DFT results

* rhombohedral perovskite BiAlO3, +2.4% strain along the [0001] axis, no transverse cell relaxation: PBEsol (remark: doubtful) directionally averaged hole effective mass (harmonic mean) 2.166 m_0